Calculated properties

Within DFT-HSE06, N on O's site next to Ta on Hf's site in monoclinic HfO2 (space group P21/c) (on the O site with 3 Hf neighbours at a mean 2.08 Å, net spin 0 μB at charge +2 and 1 μB at charge +1) (remark: one charge is never the lowest (negative U); a lower electronic state was found; such values missed their lab check) is found to have a relaxation energy (charge +2, from the geometry of charge +1) of 2.21 eV and a relaxation energy (charge +1, from the geometry of charge +2) of 3.69 eV.